Simulation summary

Task: estimate the ωB97M-V/SMD//B3LYP-D4 result for the first transition state in the aqueous oxidation of the Si-Ge bond of Si(GeH3)2(OH)-GeH3 (a cluster model of SiGe) by H2O2 with HCl (3 further explicit waters, etchant at 1 mol/L, its parts already together, multistep oxidation; at this point: Si-O forms and H transfer).
Answer: Wiberg index of the scissile Si–Ge bond to the leaving group 0.96, IAO charge on the central Si atom 0.54 e, leaving-germanium IAO charge 0.24 e and Wiberg index of the developing Si···O bond 0.42